Computed values

decomposition of chemisorbed or physisorbed SiCl₂CH₂CHCH₂ to surface-bound SiClCH₂CHCH₂ and Cl on Co/Si-terminated CoSi₂(110) | rev-vdW-DF2 | stretched Si-Cl bond length in the TS geometry (bond breaking) 3.04 Å | TS imaginary mode frequency with a frozen slab (absolute value) 32 1/cm | total net Bader charge of the adsorbed species in the TS geometry -1.47 e | zero-point energy correction to the forward activation energy -0.02 eV
the reaction Si2Cl6* → SiCl2SiCl3* + Cl* on Si-terminated PtSi(011) (axes b < a < c) precovered with 15.8 Si per nm², 1.58 nm² cell | rev-vdW-DF2 (remark: the search may have missed a lower arrangement of the layer; DFT didn't follow the whole path) | stretched Si-Cl bond length in the TS geometry (bond breaking) 2.16 Å | TS imaginary mode frequency with a frozen slab (absolute value) 45 1/cm | total net Bader charge of the adsorbed species in the TS geometry -0.39 e | zero-point energy correction to the forward activation energy -0.02 eV